crystal, symmetry, system, method, N(E) within ~0.4 eV of EF [states/eV per atom]
TiTaW2, F-43m, "neutral W vacancy (next to 4 Ti and 4 W), 32-site supercell", HSE06, 0.890
Y2TiPd9, P4/mmm, "neutral Y vacancy, 24-site supercell", r2SCAN+D3(BJ)-ATM, 0.657